When CsGeSbI6 in P312, No. 149 is calculated with PBE0, the calculated lowest direct band-gap energy E_dir is 3.828 eV. We ran DD-RSH-CAM on K4ZnSb2 in R-3m, No. 166 (+2% (10-10) biaxial strain) and found that its calculated lowest direct band-gap energy E_dir is 1.901 eV. When GeSi2C3 in Cm, No. 8 (-1% (001) biaxial strain) is calculated with HSE03, the calculated lowest direct band-gap energy E_dir is 2.553 eV. We ran HSE06 on Li3PTeSe3 in Cm, No. 8 (+0.75% (100) biaxial strain) and found that its calculated lowest direct band-gap energy E_dir is 2.592 eV. When ferroelectric LiTaO3 in R3c, No. 161 (uniaxially strained by +3% along [0001], zero transverse strain) is calculated with DD-PBE0, the calculated lowest direct band-gap energy E_dir is 5.749 eV. Experiment gives unstrained LiTaO3 (R3c) a smallest direct gap of 4.9 eV (298 K). When Sc2InY3N6 in P-3m1, No. 164 is calculated with LDA, the calculated lowest direct band-gap energy E_dir is 0.996 eV. We ran AM05 on NaAsSe3 in C2/m, No. 12 and found that its calculated lowest direct band-gap energy E_dir is 1.102 eV. When CaHgBr2 in R-3m, No. 166 is calculated with HSE06, the calculated lowest direct band-gap energy E_dir is 4.173 eV.